Computed values

## Bi1 Sn3 Sr3 Tl1 in Pm, #6
r2SCAN meta-GGA results
heat of formation: -0.60 eV/atom

## Au1 Bi1 S2 in C2/m, #12
rev-vdW-DF2 results
theoretical density: 7.78 g cm⁻³

## Al1 O2 Rb1 in Fd-3m, #227
HSE06 hybrid DFT results
total magnetic moment per atom: 0.00 Bohr magnetons per atom

## Cl5 Mn2 Rb9 Te4 in I4/mmm, #139
r2SCAN+rVV10 results
heat of formation: -1.64 eV/atom